{"formula": "RP-structured Sr₃Hf₂O₇", "case": "Cmc21, zero stress, ideal RP cell axes, a ≤ b", "xc": "DFT (LDA)", "remark": "not checked against measurements", "mean Hf polar displacement along the a axis [Å]": 0.015, "mean polar displacement Δ_Hf along b [Å]": 0.015, "average c-axis polar displacement of hafnium atoms [Å]": 0.000, "ionic polarisation using formal charges [μC/cm²]": 5.7}